Simulation summary

Calculations on Y4Ni3Ge (Pmm2) with r2SCAN yield a bulk modulus B of 80 GPa.